Calculated properties

According to r2SCAN, CaPtIrO6 in P-31c has a cohesive energy including spin-orbit coupling of 4.74 eV per atom. At the r2SCAN level, Y2HfO5 in Cmcm shows a cohesive energy including spin-orbit coupling of 7.37 eV per atom. At the r2SCAN level, β-OsP4 in P-1 shows a cohesive energy including spin-orbit coupling of 4.72 eV per atom. According to r2SCAN, Li4TaN3 in Ibca has a cohesive energy including spin-orbit coupling of 4.58 eV per atom. According to r2SCAN, tantalum pentoxide (Ta2O5) in Cmcm, No. 63 has a cohesive energy including spin-orbit coupling of 7.18 eV per atom. In the lab, Ta2O5 (rhombic) shows a cohesive energy of 7.1745 eV per atom (0 K). At the r2SCAN level, LaY2TaO7 in Cmcm, No. 63 shows a cohesive energy including spin-orbit coupling of 7.30 eV per atom. According to r2SCAN, LaTa3O9 in P21/m has a cohesive energy including spin-orbit coupling of 7.31 eV per atom. According to r2SCAN, LaCuW2O8 in P-1, No. 2 has a cohesive energy including spin-orbit coupling of 6.27 eV per atom. At the r2SCAN level, Na3WO4Cl in P4/nmm, No. 129 shows a cohesive energy including spin-orbit coupling of 4.88 eV per atom. According to r2SCAN, Na3OsH7 in P4_2/mnm, No. 136 has a cohesive energy including spin-orbit coupling of 2.84 eV per atom. According to r2SCAN, LiLa2TaO6 in P2_1/c, No. 14 has a cohesive energy including spin-orbit coupling of 6.78 eV per atom. According to r2SCAN, Na2PtS2 in Cmc2_1, No. 36 has a cohesive energy including spin-orbit coupling of 3.65 eV per atom. According to r2SCAN, Ca4IrO6 in R-3c has a cohesive energy including spin-orbit coupling of 5.50 eV per atom. At the r2SCAN level, KLi6TaO6 in R-3m, No. 166 shows a cohesive energy including spin-orbit coupling of 4.88 eV per atom.